| compound | space group | case | theory | result |
|---|---|---|---|---|
| γ-InSe | - | Ni atom occupying an In lattice site (site 2 of 2), on 1 of 14 sublattice sites | PBEsol+SOC | maximum spin magnetic moment on a single atom 0.627 μ_B; largest orbital moment magnitude on any atom 0.171 μ_B |
| InAl3P2As2 | P3m1, no. 156 | neutral missing As atom (next to 3 Al and 1 In), periodic cell with 72 atoms | AK13 | maximum spin magnetic moment on a single atom 0.204 μ_B |